Simulation summary

formula, case, functional, remark, result
a-InGaZnO (In:Ga:Zn = 3:2:1), "O atom (bonded to 2 In and 2 Ga; 2.59 Å from the defect) at an O vacancy (charge 0; the missing O was bonded to 1 In and 2 Ga; nearest metals In at 1.7 Å, Ga at 1.8 Å, Ga at 2.6 Å, Ga at 3.1 Å and In at 3.8 Å)", DFT (r2SCAN), such values missed their lab check; a learned potential made the glass, oxygen-17 quadrupolar coupling C_Q -3.26 MHz; electric field gradient asymmetry parameter 0.55
GaAs, "(Sn_Ga + Be_Ga) complex, charge 0, atom: As with 1 Be at 2.30 Å, 2 Ga at 2.46 Å and 1 Sn at 2.60 Å, 2.3 Å from the defect", DFT (r2SCAN), -, ground-state q_Bader(As) -0.86 e; change in As Bader charge relative to the perfect crystal -0.19 e